First-principles data

[PET-MAD-S 1.6 (machine-learned potential)] Al4GeHfO10 [Amm2], at 10 GPa: lowest optical phonon at the zone centre (negative if imaginary) = 126.6 cm⁻¹
[BEEF-vdW] NiPtAg2O4 [P2/m], +1.5% uniaxial strain along [010]: lowest optical phonon at the zone centre (negative if imaginary) = 21.48 cm⁻¹
[r2SCAN+D3(BJ)] ScSbO4 [P21/c]: lowest optical phonon at the zone centre (negative if imaginary) = 116.9 cm⁻¹, mean electronic relative permittivity = 4.158, long-wavelength refractive index (mean over directions) = 2.039
[r2SCAN meta-GGA] HfZr2Cu [P4/mmm], +0.8% biaxial strain in the (001) plane: lowest optical phonon at the zone centre (negative if imaginary) = 96.55 cm⁻¹